1. (100)-oriented Mg2Zn3S4Se surface [I-4m2], 3.9 Å thick film: hybrid DFT (HSE06) calculated band gap 3.80 eV